Calculated properties

formula	space group	functional	remark	Pugh's ductility index (B/G)	vl [km/s]	shear wave velocity [km/s]	Debye velocity [km/s]	Debye temperature [K]	κ_min [W/(m·K)]	lab value
Zn3CuPd4La2	P-4m2, No. 115	r²SCAN	metallic, and in good metals electrons carry most of the heat	5.05	3.92	1.55	1.76	196	0.55	-
MgVF4	Cmmm	r²SCAN+U	-	2.58	6.69	3.38	3.79	498	1.5	-
Cd(C4H3N2Cl)2(SCN)2	P-1, No. 2	r²SCAN+rVV10	-	1.90	3.36	1.87	2.08	256	0.67	-
Pt2Nb3Ti3	R32, No. 155	r²SCAN	metallic, and in good metals electrons carry most of the heat	2.02	5.67	3.09	3.45	403	1.0	-
theta-Al2O3	-	r²SCAN	-	1.81	9.92	5.60	6.23	880	2.6	Al2O3 (corundum, R-3c): longitudinal speed of sound = 10.52 km/s (ceramic); Al2O3 (phase not stated): transverse speed of sound = 6.373 km/s (polycrystal, 298 K, ultrasonic), Debye temperature = 1032 K (298 K)
Cs2Ge2S5	C2/c, No. 15	r²SCAN+rVV10	-	2.34	2.68	1.40	1.57	148	0.31	-
Mn5Se8	P-3m1, No. 164	r²SCAN	metallic, and in good metals electrons carry most of the heat	1.60	3.62	2.11	2.34	250	0.56	-
Ca5Si2As6	Pbam, No. 55	r²SCAN	-	1.68	4.98	2.87	3.19	330	0.72	-
Zn6Pt5Pd	P2/m, No. 10	r²SCAN	metallic, and in good metals electrons carry most of the heat	2.69	4.45	2.22	2.49	307	0.85	-
Sr4Sb2O	P21/m, No. 11	r²SCAN+rVV10	-	1.60	3.51	2.05	2.27	212	0.41	-
Bi2CaO6	P-31m, No. 162	r²SCAN	-	2.09	4.63	2.50	2.79	339	0.89	-
Ga2Si2O7	P21/c	r²SCAN	-	1.83	7.28	4.10	4.56	611	1.7	-
Al2CaB28	P1, No. 1	r²SCAN	-	0.98	13.1	8.61	9.43	1405	4.2	-
WMg2O5	Cmcm, No. 63	r²SCAN	-	2.12	6.32	3.40	3.80	494	1.4	-
GaNa3As2	Ibam, No. 72	r²SCAN+rVV10	-	1.92	3.18	1.76	1.96	204	0.45	-
VTi4N5	C2/m, No. 12	r²SCAN	metallic, and in good metals electrons carry most of the heat	1.45	9.95	5.96	6.59	930	2.7	-
LiEu2CN2Br3	Fd-3m, No. 227	r²SCAN	-	2.62	3.52	1.77	1.99	214	0.51	-
ordered IrSn0.5Si0.5	Pmmn, No. 59	r²SCAN	metallic, and in good metals electrons carry most of the heat	2.38	4.81	2.50	2.80	325	0.83	-
FeHf2Ge2	C2/m, No. 12	r²SCAN	metallic, and in good metals electrons carry most of the heat	1.82	4.77	2.69	2.99	348	0.86	-
GaV2Ti	Ama2, No. 40	r²SCAN	metallic, and in good metals electrons carry most of the heat	1.77	5.97	3.39	3.77	457	1.2	-
Sc4CBi2	I4/mmm, No. 139	r²SCAN	metallic, and in good metals electrons carry most of the heat	1.82	4.40	2.48	2.76	294	0.67	-
CaAg2Zn10	Fmmm	r²SCAN	metallic, and in good metals electrons carry most of the heat	2.72	4.14	2.05	2.31	271	0.72	-
BaPtN	P42/mmc	r²SCAN	metallic, and in good metals electrons carry most of the heat	2.33	4.17	2.18	2.44	263	0.62	-
WP3O9	Cc, No. 9	r²SCAN+U	-	1.70	4.78	2.75	3.05	383	1.0	-